First-principles data

| crystal | functional | remark | segregation energy from the same defect in bulk NiSi (negative if bound) [eV] |
|---|---|---|---|
| B_i migration along the (101) twin boundary of MnP-structure NiSi | r2SCAN | not checked against measurements | -2.14 |